Relaxed structures from a DFT study of these cases:
- cleavage on the (100) plane of BP (F-43m)
- the (100) surface of BP (F-43m); cut between atomic planes 1.13 Å apart, with P outermost on one side and B on the other

They can include metastable forms, forms that only their symmetry keeps from distorting, and reference structures, such as a clean host or a free molecule. Many lattices were held, and may come from another functional. Learned potentials proposed many of the starting structures, and made any amorphous part.

A slab (8 B and 8 P atoms), relaxed in r2SCAN with the first 4 atoms held:
16
Lattice="3.2064 0 0 0 3.2064 0 0 0 29.5" pbc="T T F"
B 0 0 13.052
P 1.603 0 14.185
B 1.603 1.603 15.319
P 0 1.603 16.453
B 1.603 1.603 6.425
P 0 1.603 7.361
B 0 0 8.533
P 1.603 0 9.649
B 1.603 1.603 10.787
P 0 1.603 11.919
B 0 0 17.584
P 1.603 0 18.719
B 1.603 1.603 19.847
P 0 1.603 20.976
B 0 0 22.108
P 1.603 0 23.23

A slab (8 B and 8 P atoms, net moment 1.3 μB), relaxed in r2SCAN with the first 4 atoms held:
16
Lattice="3.2064 0 0 0 3.2064 0 0 0 29.5" pbc="T T F"
B 0 0 13.052
P 1.603 0 14.185
B 1.603 1.603 15.319
P 0 1.603 16.453
B 1.603 1.603 6.394
P 0 1.603 7.356
B 0 0 8.53
P 1.603 0 9.653
B 1.603 1.603 10.787
P 0 1.603 11.919
B 0 0 17.584
P 1.603 0 18.719
B 1.603 1.603 19.847
P 0 1.603 20.976
B 0 0 22.109
P 1.603 0 23.232

A slab (8 B and 8 P atoms), relaxed in r2SCAN with the first 4 atoms held:
16
Lattice="3.2064 0 0 0 3.2064 0 0 0 29.5" pbc="T T F"
B 0 0 13.052
P 1.603 0 14.185
B 1.603 1.603 15.319
P 0 1.603 16.453
P 0 0.174 6.443
B 0 1.699 7.558
B 0 3.135 8.534
P 1.603 0.002 9.653
B 1.603 1.604 10.784
P 0 1.603 11.921
B 0 0 17.583
P 1.603 0.001 18.72
B 1.603 1.604 19.847
P 0 1.604 20.978
B 0 0 22.11
P 1.603 3.206 23.234

A slab (16 B and 16 P atoms), relaxed in r2SCAN with the first 8 atoms held:
32
Lattice="3.2064 0 0 0 6.4129 0 0 0 29.5" pbc="T T F"
B 0 0 13.052
B 0 3.206 13.052
P 1.603 0 14.185
P 1.603 3.206 14.185
B 1.603 1.603 15.319
B 1.603 4.81 15.319
P 0 1.603 16.453
P 0 4.81 16.453
P 0 0.088 6.45
P 0 3.295 6.45
B 0 1.647 7.582
B 0 4.853 7.582
B 0 3.158 8.524
B 0 6.365 8.524
P 1.603 0 9.651
P 1.603 3.207 9.651
B 1.603 1.604 10.783
B 1.603 4.81 10.783
P 0 1.603 11.921
P 0 4.809 11.921
B 0 0 17.584
B 0 3.206 17.584
P 1.603 0.002 18.719
P 1.603 3.209 18.719
B 1.603 1.605 19.847
B 1.603 4.812 19.847
P 0 1.607 20.974
P 0 4.813 20.974
B 0 0.003 22.11
B 0 3.21 22.11
P 1.603 0.003 23.238
P 1.603 3.209 23.238

A slab (16 B and 16 P atoms), relaxed in r2SCAN with the first 8 atoms held:
32
Lattice="3.2064 -3.2064 0 3.2064 3.2064 0 0 0 29.5" pbc="T T F"
B 0 0.001 13.052
B 3.206 0.001 13.052
P 1.603 0.001 14.185
P 4.81 0.001 14.185
B 1.603 -1.603 15.319
B 1.603 1.604 15.319
P 3.206 -1.603 16.453
P 3.206 1.604 16.453
P 0 0.001 6.454
P 3.206 0.001 6.454
B 3.206 -1.603 7.568
B 3.206 1.604 7.568
B 0 0.001 8.52
B 3.206 0.001 8.52
P 1.603 0.001 9.645
P 4.81 0.001 9.645
B 1.603 -1.603 10.782
B 1.603 1.604 10.782
P 3.206 -1.603 11.919
P 3.206 1.604 11.919
B 0 0.001 17.584
B 3.206 0.001 17.584
P 1.603 0.001 18.72
P 4.81 0.001 18.72
B 1.603 -1.603 19.847
B 1.603 1.604 19.847
P 3.206 -1.603 20.976
P 3.206 1.604 20.976
B 0 0.001 22.108
B 3.206 0.001 22.108
P 1.603 0.001 23.228
P 4.81 0.001 23.228

A slab (16 B and 16 P atoms), relaxed in r2SCAN with the first 8 atoms held:
32
Lattice="3.2064 -3.2064 0 3.2064 3.2064 0 0 0 29.5" pbc="T T F"
B 0 0 13.052
B 3.206 0 13.052
P 1.603 0 14.185
P 4.81 0 14.185
B 1.603 -1.603 15.319
B 1.603 1.603 15.319
P 3.206 -1.603 16.453
P 3.206 1.603 16.453
B 4.81 -0.837 6.558
B 4.81 0.84 6.558
P 3.207 -1.603 7.338
P 3.206 1.604 7.338
B 0.078 0.001 8.505
B 3.128 0.001 8.505
P 4.81 0 9.612
P 1.603 0 9.696
B 4.81 -1.589 10.787
B 4.81 1.589 10.786
P 3.206 -1.603 11.919
P 3.207 1.603 11.919
B 0 0 17.585
B 3.206 0 17.585
P 1.603 0.012 18.72
P 4.81 -0.012 18.719
B 1.603 -1.603 19.803
B 1.603 1.603 19.898
P 3.129 -1.603 20.987
P 3.284 1.603 20.987
B 0 0 22.127
B 3.206 0 22.127
P 4.81 -0.494 23.164
P 1.603 0.492 23.166

A slab (16 B and 16 P atoms, net moment 2 μB), relaxed in r2SCAN with the first 8 atoms held:
32
Lattice="3.2064 -3.2064 0 3.2064 3.2064 0 0 0 29.5" pbc="T T F"
B 0 0 13.052
B 3.206 0 13.052
P 1.603 0 14.185
P 4.81 0 14.185
B 1.603 -1.603 15.319
B 1.603 1.603 15.319
P 3.206 -1.603 16.453
P 3.206 1.603 16.453
B 4.81 -0.834 6.549
B 4.81 0.833 6.549
P 3.206 -1.604 7.332
P 3.207 1.603 7.332
B 0.082 0 8.507
B 3.125 0 8.507
P 4.81 0 9.61
P 1.603 0 9.694
B 4.81 -1.589 10.786
B 4.81 1.589 10.786
P 3.206 -1.603 11.919
P 3.206 1.603 11.919
B 0 0 17.585
B 3.206 0 17.585
P 1.603 0.012 18.719
P 4.81 -0.012 18.722
B 1.603 -1.6 19.807
B 1.603 1.601 19.894
P 3.137 -1.609 20.988
P 3.276 1.597 20.988
B 0.028 0.004 22.133
B 3.179 0.004 22.133
P 4.81 -0.526 23.092
P 1.603 0.422 23.284

A slab (32 B and 32 P atoms), relaxed in r2SCAN with the first 16 atoms held:
64
Lattice="6.4129 0 0 0 6.4129 0 0 0 29.5" pbc="T T F"
B 0 0 13.052
B 3.206 0 13.052
B 0 3.206 13.052
B 3.206 3.206 13.052
P 1.603 0 14.185
P 4.81 0 14.185
P 1.603 3.206 14.185
P 4.81 3.206 14.185
B 1.603 1.603 15.319
B 4.81 1.603 15.319
B 1.603 4.81 15.319
B 4.81 4.81 15.319
P 0 1.603 16.453
P 3.206 1.603 16.453
P 0 4.81 16.453
P 3.206 4.81 16.453
P 0 0.195 6.438
P 3.206 0.195 6.438
P 0 3.401 6.438
P 3.206 3.401 6.438
B 0 1.708 7.558
B 3.206 1.708 7.558
B 0 4.914 7.558
B 3.206 4.914 7.558
B 0 3.129 8.535
B 3.206 3.129 8.535
B 0 6.335 8.535
B 3.206 6.335 8.535
P 1.603 0.002 9.652
P 4.81 0.002 9.652
P 1.603 3.209 9.652
P 4.81 3.209 9.652
B 1.603 1.605 10.784
B 4.81 1.605 10.784
B 1.603 4.811 10.784
B 4.81 4.811 10.784
P 0 1.603 11.92
P 3.206 1.603 11.92
P 0 4.81 11.92
P 3.206 4.81 11.92
B 0 0 17.584
B 3.206 0 17.584
B 0 3.206 17.584
B 3.206 3.206 17.584
P 1.603 -0.001 18.72
P 4.81 -0.001 18.72
P 1.603 3.206 18.72
P 4.81 3.206 18.72
B 1.603 1.603 19.848
B 4.81 1.603 19.848
B 1.603 4.809 19.848
B 4.81 4.809 19.848
P 0 1.603 20.976
P 3.206 1.603 20.976
P 0 4.809 20.976
P 3.206 4.809 20.976
B 0 3.206 22.112
B 3.206 3.206 22.112
B 0 6.412 22.112
B 3.206 6.412 22.112
P 1.603 3.205 23.24
P 4.81 3.205 23.24
P 1.603 6.412 23.24
P 4.81 6.412 23.24

A slab (32 B and 32 P atoms), relaxed in r2SCAN with the first 20 atoms held:
64
Lattice="6.4129 0 0 0 6.4129 0 0 0 30.6" pbc="T T F"
P 1.603 0 13.052
P 4.81 0 13.052
P 1.603 3.206 13.052
P 4.81 3.206 13.052
B 1.603 1.603 14.185
B 4.81 1.603 14.185
B 1.603 4.81 14.185
B 4.81 4.81 14.185
P 0 1.603 15.319
P 3.206 1.603 15.319
P 0 4.81 15.319
P 3.206 4.81 15.319
B 0 0 16.453
B 3.206 0 16.453
B 0 3.206 16.453
B 3.206 3.206 16.453
P 1.603 0 17.586
P 4.81 0 17.586
P 1.603 3.206 17.586
P 4.81 3.206 17.586
P 6.267 4.837 5.837
P 4.706 3.358 6.038
B 6.339 3.774 7.501
B 3.341 3.912 7.473
B 6.299 5.681 7.525
B 3.182 5.573 7.808
P 1.64 3.234 8.339
P 1.533 6.302 8.405
P 4.775 6.324 8.546
P 4.8 3.385 8.645
B 1.598 1.585 9.482
B 4.805 1.626 9.568
B 1.618 4.738 9.67
B 4.812 4.852 9.872
P 0.013 1.609 10.709
P 3.186 1.592 10.71
P 0.036 4.82 10.847
P 3.181 4.802 10.862
B 0.021 0.025 11.918
B 3.189 0.015 11.921
B 0.01 3.193 11.916
B 3.193 3.18 11.921
B 1.595 1.61 18.725
B 4.817 1.61 18.725
B 1.585 4.803 18.713
B 4.827 4.803 18.713
P 3.206 1.605 19.833
P 3.206 4.791 19.782
P 0 1.63 19.894
P 0 4.806 19.905
B 3.206 3.233 20.923
B 3.206 6.361 20.891
B 0 0.024 21.014
B 0 3.213 21.113
P 1.636 0.038 22.097
P 4.776 0.038 22.097
P 1.688 3.194 22.204
P 4.725 3.194 22.203
B 2.292 1.565 23.06
B 4.12 1.565 23.061
B 2.058 4.872 23.071
B 4.355 4.872 23.071
P 3.207 5.272 24.534
P 3.206 1.195 24.727

A slab (16 B and 16 P atoms), relaxed in r2SCAN with the first 8 atoms held:
32
Lattice="3.2064 0 0 0 6.4129 0 0 0 29.5" pbc="T T F"
B 3.206 0 13.052
B 3.206 3.206 13.052
P 1.602 0 14.185
P 1.602 3.206 14.185
B 1.602 1.603 15.319
B 1.602 4.81 15.319
P 3.206 1.603 16.453
P 3.206 4.81 16.453
B 1.602 0.823 6.613
B 1.602 5.589 6.613
P 3.206 1.551 7.321
P 3.206 4.861 7.321
B 3.206 3.206 8.394
B 3.206 0 8.624
P 1.602 3.207 9.573
P 1.602 0 9.728
B 1.602 1.629 10.785
B 1.602 4.784 10.785
P 3.206 1.622 11.919
P 3.206 4.791 11.919
B 3.206 3.223 17.584
B 3.206 6.396 17.586
P 1.602 3.231 18.718
P 1.602 6.387 18.721
B 1.602 1.606 19.776
B 1.602 4.807 19.927
P 3.206 1.588 20.863
P 3.206 4.808 21.107
B 3.206 0.1 22.117
B 3.206 3.1 22.113
P 1.602 2.669 23.137
P 1.602 0.468 23.195
